{"formula": "Al₃Sc (scandium trialuminide)", "sg": "Pm-3m", "case": "V_Al–F complex, F next to 1 Al and 2 Sc", "xc": "RPBE on rescaled r²SCAN geometries", "remark": "not checked against measurements", "binding energy of interstitial F to the vacancy (positive if they attract, without zero-point energy) [eV]": 1.17, "binding energy of interstitial F to the vacancy (positive if they attract, with zero-point energy from r2SCAN) [eV]": 1.17}
{"formula": "TiSi2", "sg": "Cmcm", "case": "F trapped at a vacancy of Si, the lowest of the inequivalent Si sites, F next to 3 Ti and 3 Si", "xc": "r²SCAN+rVV10 on rescaled r²SCAN geometries", "remark": "not checked against measurements", "binding energy of interstitial F to the vacancy (positive if they attract, without zero-point energy) [eV]": 2.44, "binding energy of interstitial F to the vacancy (positive if they attract, with zero-point energy from r2SCAN) [eV]": 2.45}
{"formula": "TaC (tantalum(IV) carbide)", "sg": "Fm-3m", "case": "V_Ta–F complex, F next to 5 Ta and 7 C, host C displaced off the lattice sites", "xc": "r2SCAN", "remark": "not checked against measurements", "binding energy of interstitial F to the vacancy (positive if they attract, without zero-point energy) [eV]": 2.82, "binding energy of interstitial F to the vacancy (positive if they attract, with zero-point energy) [eV]": 2.84}
{"formula": "WN (tungsten mononitride)", "sg": "Pm-3m", "case": "V_W–F complex, F next to 3 W, host N displaced off the lattice sites", "xc": "PBEsol on rescaled r²SCAN geometries", "remark": "not checked against measurements; the lowest interstitial has a host atom off its site, which may take a high barrier to reach; in the undisturbed crystal it would dissolve less, bind to vacancies much more strongly and perhaps move faster", "binding energy of interstitial F to the vacancy (positive if they attract, without zero-point energy) [eV]": 3.48, "binding energy of interstitial F to the vacancy (positive if they attract, with zero-point energy from r2SCAN) [eV]": 3.48}
{"formula": "NiAl (nickel monoaluminide)", "sg": "Pm-3m", "case": "V_Al–F complex, F next to 2 Al, one Ni atom moved from its own site to a site of Al", "xc": "PBEsol on rescaled r²SCAN geometries", "remark": "not checked against measurements; the lone vacancy reconstructs, with one Ni atom moved from its own site to a site of Al", "binding energy of interstitial F to the vacancy (positive if they attract, without zero-point energy) [eV]": 2.05, "binding energy of interstitial F to the vacancy (positive if they attract, with zero-point energy from r2SCAN) [eV]": 2.07}
{"formula": "CuAl2", "sg": "I4/mcm", "case": "F trapped at a vacancy of Cu, F next to 2 Al", "xc": "PBEsol on rescaled r²SCAN geometries", "remark": "not checked against measurements; a site further from the vacancy may bind it more", "binding energy of interstitial F to the vacancy (positive if they attract, without zero-point energy) [eV]": -0.06, "binding energy of interstitial F to the vacancy (positive if they attract, with zero-point energy from r2SCAN) [eV]": -0.06}
{"formula": "Al₃Ru₂", "sg": "I4/mmm", "case": "V_Al–F complex, the lowest of the inequivalent Al sites, F next to 4 Al and 1 Ru", "xc": "r2SCAN", "remark": "not checked against measurements", "binding energy of interstitial F to the vacancy (positive if they attract, without zero-point energy) [eV]": 1.74, "binding energy of interstitial F to the vacancy (positive if they attract, with zero-point energy) [eV]": 1.75}